Simulation summary

Compound; Symmetry; Theory; Remark; E_mix (ref. SrCdSbBr and BaCdSbBr, both R-3m) [meV atom⁻¹]
monoclinic Ba3SrCd4Sb4Br4; Pm, No. 6; r2SCAN0; doubtful: it includes the strain energy of another functional's geometry; -1.138